Formula, Symmetry, System, Method, Remark, Result
In3Ga3Sb5P, Cm, -, optB88-vdW, -, calculated band gap 0.00 eV
MgCd2S2Te, P3m1, +4.5% biaxial (0001) strain at constant perpendicular cell length, DSH, -, calculated minimum vertical band gap 1.574 eV
Hf3Si4C7, R3m, -, PBEsol, -, calculated band gap 0.84 eV
BaSbAsO6, P312, pressurized to 4 GPa, HSE06, -, calculated band gap 5.28 eV
MgAs2, I4122, at 2 GPa, r2SCAN, -, relative change in volume ΔV/V0 -4.197 %
Co4Pd5, I4/mmm, -, PBEsol, -, N(E) within ~0.2 eV of EF 0.752 states/eV per atom; spin polarisation near the Fermi level -63.96 %; isotropic shear modulus μ (Hill approximation) 86.43 GPa; VRH Young's modulus 227.3 GPa; C11 321.6 GPa; C12 95.07 GPa
Ti2NbCu6, P6/mmm, -, PET-MAD-S 1.6 (machine-learned potential), -, incompressibility 132 GPa
TiWCoCu, Pmmm, uniaxial strain ε = +2% along [001], OFR2, -, calculated band gap 0.00 eV
ordered CdSe0.6Te0.4, R3m, -, MACE-MPA-0 (machine-learned potential), without LO-TO splitting, highest Γ-point phonon frequency 179 cm^-1
CaMgAgAuCd, C222_1, -, MS1, -, mean atomic volume 22.8 Å^3/atom
hexagonal PdTe, -, "biaxial ε∥ = -0.5%, (0001) plane", rev-vdW-DF2, without LO-TO splitting, highest Γ-point phonon frequency 161 cm^-1
Al4Pt2GaSi, P-6m2, -, r2SCAN, -, formation energy from the elements -0.34 eV per atom
CuBC4N4, P-43m, -1.2% biaxial strain in the (111) plane, N12, -, calculated minimum vertical band gap 3.550 eV
AlGa2B2P5, Imm2, -, HSE06, -, average bond length from Ga to its 4 closest atoms 2.320 angstrom
NaGaI4, I-4, -, r2SCAN, -, calculated band gap 3.28 eV
Sc2InAl3N6, P-3m1, "biaxial ε∥ = +1.6%, (0001) plane", r2SCAN, -, min. optical phonon freq. at Γ (imag. as negative) 94.60 cm^-1; average lattice thermal conductivity at 300 K 8.161 W/mK; phonon thermal conductivity κph in the plane normal to c at 300 K 8.873 W/mK; c-axis κ_lat at 300 K 6.736 W/mK; orientation-averaged phonon thermal conductivity at 300 K for isotopically pure material 8.164 W/mK